* PtInF7 [P21/c]: DFT-r2SCAN electron density of states mass 1.8 m_e, effective density of conduction states at 300 K 6e+19 per cm³, distance to the next conduction band 0.00 eV, hole mass 15 m_e, hole density of states mass 17 m_e, effective density of valence states at 300 K 1.7e+21 per cm³
* C2H8N10O2 [P21/c]: r²SCAN+rVV10 distance to the next valence band 0.00 eV
* Cs2MgHf2Te6 [C2/m]: r²SCAN+rVV10 mean Bader charge (Cs) 0.78 e, mean Bader charge (Mg) 1.65 e, mean Bader charge (Hf) 1.90 e, mean Bader charge (Te) -1.17 e
* Ru3IrGa4 [Pmmm]: DFT-r2SCAN volume 13.5 Å³/atom
* CsAgGa2Br8 [P-3]: r²SCAN+rVV10 field gradient Vzz (Cs) 0.82 ×10²¹ V/m², field gradient's asymmetry (Cs) 0.00, quadrupole coupling size (Cs) 0.068 MHz, highest NQR line (Cs) 0.015 MHz, field gradient Vzz (Ag) -0.78 ×10²¹ V/m², field gradient's asymmetry (Ag) 0.00
* Rb3ThF7 [Cm]: DFT-r2SCAN electron density of states mass 0.65 m_e, effective density of conduction states at 300 K 1.3e+19 per cm³, distance to the next conduction band 1.14 eV, hole density of states mass 38 m_e, effective density of valence states at 300 K 6e+21 per cm³, distance to the next valence band 0.00 eV
* Er2CdGe2 [P4/mbm]: DFT-r2SCAN shear modulus 54.3 GPa, Young's modulus 134 GPa, Poisson ratio 0.24, density 9.11 g/cm³, hydrostatic bulk modulus 84.4 GPa, universal anisotropy index 0.64
* CsNa2Tl3Cl6 [C2/m]: r²SCAN+rVV10 mean electron effective mass 2.00 m_e
* ordered AuBr1.5Cl0.5 [P-1]: r²SCAN+rVV10 theoretical least direct gap 0.21 eV, theoretical band gap with spin-orbit coupling 0.11 eV
* ZrAgAu [Imm2]: DFT-r2SCAN colour CIELAB (L*) 79, colour CIELAB (a*) -2, colour CIELAB (b*) 4, colour CIELAB (C*) 5
* ordered ZnSe0.2S0.8 [I-4m2]: r²SCAN shifted to the HSE06 gap refractive index at long wavelengths 2.32, electronic permittivity 5.40, refractive index at 589 nm 2.43, birefringence at long wavelengths 0.001, birefringence at 589 nm 0.000, Abbe number 17
* Eu4Ir [I41/amd]: DFT-r2SCAN electrons per atom (filled shells, Eu 5d) 1.4, band centre from the Fermi level (filled shells, Eu 5d) -1.52 eV, electrons per atom (filled shells, Eu 4f) 6.8, band centre from the Fermi level (filled shells, Eu 4f) -0.43 eV, electrons per atom (filled shells, Ir 5d) 8.1, band centre from the Fermi level (filled shells, Ir 5d) -2.37 eV
* CeMg3 [Fm-3m]: DFT-r2SCAN largest spin moment within a sphere 1.13 μB; vs observed: ordered moment = 0.59 μB (DO3 type, for Ce, 2 K, neutron diffraction)
* BiPt4Te8 [R-3m]: r²SCAN+rVV10 interband ε2 (0.5 eV) 58, interband ε2 (0.75 eV) 38, interband ε2 (1 eV) 22, interband ε2 (1.25 eV) 21, interband ε2 (1.5 eV) 25, interband ε2 (2 eV) 20
* DyMoC2 [Pnma]: DFT-r2SCAN resistivity times mean free path along worst axis 26.8 ×10⁻¹⁶ Ω m²
* ScZr5Ru4 [P4/mmm]: DFT-r2SCAN net magnetic moment 0.26 μB/atom